According to DFT-PBEsol, Ca2Y4SO7 (R3m, rhombohedral) has an energy of formation of -3.2 eV/atom.
At the DFT (LDA) level, Rb2Hg2TeSe (C2/m, monoclinic) (remark: doubtful: it includes the strain energy of another functional's geometry) shows an energy of formation of -0.5 eV/atom.
At the SCAN+rVV10 level, PbSi7 (Cmm2, orthorhombic) shows an energy of formation of 0.2 eV/atom.
At the MS-B86bl level, SrAuZn (Imma) (remark: doubtful: it includes the strain energy of another functional's geometry) shows an energy of formation of -0.4 eV/atom.
At the DFT-HSE06 level, Ag2InO4 (I41/a, tetragonal) shows an energy of formation of -0.3 eV/atom.
According to r2SCAN+SOC, Ag3BiSe4 (I-42m) has an energy of formation of -0.1 eV/atom.
According to DFT-HSE06, Ti5SnIn2O2 (I4/mmm, tetragonal) has an energy of formation of -1.0 eV/atom.
At the rVV10 level, CaTlSeCl (R3m, rhombohedral) shows an energy of formation of -1.6 eV/atom.